Computed values

RuCo6Rh2 in Immm by r²SCAN (remark: doubtful: it includes the strain energy of another functional's geometry) → mixing enthalpy with respect to I4/mmm RuRh8 and I4/mmm RuCo8 286.3 meV/atom
Ba2UMnO6 in Fm-3m by PBEsol+SOC → largest local magnetic moment (spin contribution) 4.066 Bohr magnetons, maximum magnitude of the site-projected orbital moment 0.334 Bohr magnetons